First-principles data

| Compound | Symmetry | System | Functional | Remark | Result |
|---|---|---|---|---|---|
| CaCr$_{4}$S$_{8}$ | R$\bar{3}$m, #166 | collinear AFM, moments changing sign from one (10$\bar{1}$0) plane to the next | DFT (r2SCAN) | doubtful: it includes the strain energy of another functional's geometry | total energy with respect to the ferromagnetically initialized calculation 55.10 meV per Cr atom |
| 27R-carborundum | - | +2.4% (0001) biaxial strain | EDIP (force field) | - | energy relative to the unstrained structure 18.31 meV/atom; mean in-plane stress σ$_{∥}$ (positive = tensile) 11.44 GPa |
| ordered Hf$_{0.5}$Zr$_{0.5}$S$_{2}$ | - | free-standing 2D crystal, +0.75% in-plane biaxial strain | DFT-PBEsol | - | mean nearest-neighbour (NN) spacing 2.542 Å; thickness between the outermost atoms 2.867 Å; min. Zr–1NN distance 2.553 Å; longest Zr bond length in the first coordination shell 2.557 Å |
| Fe$_{2}$Mn | I4/mmm, #139 | -1.5% [110] uniaxial strain | PET-OMat-S (machine-learned potential) | - | mean atomic volume 11.1 Å3/atom |
| Nb$_{2}$FeGe$_{4}$ | Cmcm, #63 | - | DFT-PBE | - | E$_{f}$ -0.23 eV per atom |
| ScB$_{3}$N$_{4}$ | Pmm2, #25 | - | PET-OMAD-S (machine-learned potential) | doubtful: it includes the strain energy of another functional's geometry | E$_{f}$ -0.56 eV per atom |
| ordered Cd$_{0.5}$Hg$_{0.5}$Se | P3m1, #156 | under biaxial strain of +1% in the (0001) plane, other dimensions fixed | DFT (r2SCAN) | - | energy relative to the unstrained structure 1.805 meV/atom; mean in-plane stress σ$_{∥}$ (positive = tensile) 1.108 GPa |
| VAsBr | P3m1, #156 | +1% [1$\bar{1}$00] uniaxial strain | PBE+D3(BJ) | - | density of states within about 0.2 eV of the Fermi energy 0.714 states/eV per atom; average band velocity magnitude at E$_{F}$ 2.098 10⁵ m/s; spin polarization near the Fermi level 25.61 %; largest local magnetic moment (spin contribution) 0.723 μ_B; energy relative to the unstrained structure 0.383 meV/atom; σ (uniaxial, tension positive) 0.709 GPa |
| Y$_{2}$AlN$_{3}$ | I4/mmm, #139 | - | PET-OMat-S (machine-learned potential) | - | G$_{Hill}$ 111.7 GPa; Hill-averaged Young's modulus 265.5 GPa; elastic modulus C$_{11}$ 301.9 GPa; elastic modulus C$_{12}$ 43.99 GPa; elastic modulus C$_{13}$ 83.57 GPa; elastic modulus C$_{33}$ 253.4 GPa |
| MgCaO2 | R-3m | +2% biaxial strain in the (11-20) plane | DFT-PBEsol | - | electron effective mass m* 0.36 m0 |
| Heusler Ni$_{2}$MnSn | - | +1.6% (111) biaxial strain | rSCAN | - | density of states within about 0.2 eV of the Fermi energy 0.512 states/eV per atom; average band velocity magnitude at E$_{F}$ 5.643 10⁵ m/s; spin polarization near the Fermi level -22.65 %; largest local magnetic moment (spin contribution) 3.865 μ_B |
| Al4As3Sb | Amm2 | - | GFN1-xTB (tight binding) | - | lowest optical phonon frequency at Γ (imaginary shown as negative) -42.33 cm^-1 |
| silicon dioxide (SiO$_{2}$) | Cc, #9 | uniaxial [010] strain of -3.6%, laterally clamped | DFT-PBEsol | doubtful | hole effective mass (harmonic mean over directions) 2.478 m0 |
| ordered Ge$_{0.25}$Si$_{0.75}$O$_{2}$ | C2, #5 | +1.5% (001) biaxial strain | DFT-PBE | - | cell parameter a 7.292 Å; b 7.285 Å; unit-cell parameter c 7.080 Å; density ρ 2.516 g/cm³; mean nearest-neighbour (NN) spacing 1.650 Å; min. Si–1NN distance 1.634 Å |
| SnGeSSe | R3m | - | DFT (LDA) | - | elastic modulus C$_{44}$ 41.91 GPa; Voigt-Reuss-Hill Poisson ratio ν$_{VRH}$ 0.245; polycrystalline longitudinal sound velocity 4.084 km s⁻¹; transverse sound velocity v$_{t}$ of the polycrystalline aggregate 2.372 km s⁻¹; elastic Debye temperature θ$_{D}$ 278.3 K |
| ordered InP$_{0.5}$As$_{0.5}$ | P$\bar{4}$m2, #115 | - | revPBE | - | mean atomic volume 28.4 Å3/atom |